Ru2 Si2 Th1 (I4/mmm, no. 139); r2SCAN meta-GGA; magnetization M 0.00 μB/atom